DFT results

A nanosheet of germanium monosulfide was studied in DFT-PBE, where its unit cell dimension a equals 3.486 Å, its mean NN distance equals 2.429 Å and its separation of the outermost nuclei along the surface normal equals 1.361 Å.